Calculated properties

HSE06-D3(BJ)//r²SCAN+rVV10 gives the reaction O-GaMe2* + O → O-GaMe(CH2)* + OH (hydrogen abstraction by a radical; following O-H* + GaMe3 → O-GaMe2* + CH4; the grafted Ga is bonded to one O and one OH of the surface) on α-cristobalite SiO$_{2}$(101) surface with 4.9 single silanol groups/nm² (lateral cell size 1.63 nm²) a slab LUMO energy relative to vacuum after the reaction step (any gaseous product removed) of -3.22 eV.

r²SCAN+rVV10 predicts that the etch step (*Si)3Si(CH3) + HF(g) → (*Si)3SiF + CH4(g) (HF replacing CH3) on (111)-oriented Si with 100% of its top-layer atoms carrying one CH$_{3}$ apiece (1.15 nm² slab model) (remark: its k-points omit Γ, so the gap may be too wide) has a lowest unoccupied energy level of the slab relative to vacuum after the reaction step and removal of any gaseous product of -2.92 eV.

HSE06-D3(BJ)//r²SCAN+rVV10 gives the etch step (*N)SiF3 + H2(g) → *NH + SiHF3(g) (H2 breaking the last Si-N back bond; once the site has reacted with 2 HF; the site also has a dative bond) on β-Si$_{3}$N$_{4}$(0001) with a mixed termination of 6.0 NH$_{2}$ nm⁻² and 6.0 NH nm⁻² (1.50 nm² slab model) (remark: the reference surface relaxed to a lower form) a lowest unoccupied energy level of the slab relative to vacuum after the reaction step and removal of any gaseous product of -0.72 eV.

r²SCAN+rVV10 gives the etch step (*Ge)3GeH + HF(g) + H2O(g) → (*Ge)3GeF + H2(g) + H2O(g) (HF replacing H, with H2O as the proton's relay) on (111)-oriented germanium in which every top surface atom carries one H atom (1.25 nm² slab model) (remark: its k-points omit Γ, so the gap may be too wide) a lowest unoccupied energy level of the slab relative to vacuum after the reaction step and removal of any gaseous product of -3.51 eV.